DFT results

- one-layer CuYP$_2$Se$_6$ sheet adopting the CuInP$_2$S$_6$ structure, relaxed from a polar start, dipole up: DFT (LDA) (remark: the same calculation in r2SCAN+rVV10 missed its lab check; another form is lower than the polar one) Δz of the mobile cation above the central plane 1.115 Å